Calculated properties

HSE06 on r2SCAN geometries gives the nearest metal to an H on metal at interstitial H (charge -1) in amorphous In-Ga-Zn-O (In:Ga:Zn = 1:4:1) (remark: such values missed their lab check; a learned potential made the glass; some sites include a lasting rearrangement of the glass; most sites probably have a lower form) a maximum absolute ⁷¹Ga quadrupolar coupling constant C_Q among 21 sites where that atom is Ga of 32.5 MHz, a std. dev. (1σ) of abs(C_Q) for ⁷¹Ga over 21 sites where the atom is Ga of 6.5 MHz, an average absolute ⁷¹Ga C_Q of the 7 Ga sites with 3 O bonds and 1 H bonds of 18.2 MHz, an average absolute ⁷¹Ga C_Q of the 10 Ga sites with 4 O bonds and 1 H bonds of 21.1 MHz and an average absolute ⁷¹Ga C_Q of the 4 Ga sites with 5 O bonds and 1 H bonds of 18.9 MHz.

HSE06 on r2SCAN geometries gives the nearest metal to an H on metal at an O vacancy holding one H (charge -1; with two electrons trapped on metals) in amorphous In-Ga-Zn oxide (In:Ga:Zn = 2:3:1) (remark: such values missed their lab check; a learned potential made the glass; most sites may ionize in a larger cell; some sites aren't minima in HSE06; some sites include a lasting rearrangement of the glass; most sites are probably less stable than at charge +1) an average absolute value of e²qQ/h (C_Q) for ⁷¹Ga at 21 such sites occupied by gallium of 22.3 MHz, a minimum magnitude of C_Q(⁷¹Ga) over 21 such Ga sites of 7.6 MHz, a maximum absolute ⁷¹Ga quadrupolar coupling constant C_Q among 21 sites where that atom is Ga of 38.8 MHz, a std. dev. (1σ) of abs(C_Q) for ⁷¹Ga over 21 sites where the atom is Ga of 8.6 MHz, an average absolute ⁷¹Ga C_Q of the 11 Ga sites with 3 O bonds and 1 H bonds of 25.5 MHz and an average absolute ⁷¹Ga C_Q of the 10 Ga sites with 4 O bonds and 1 H bonds of 18.7 MHz.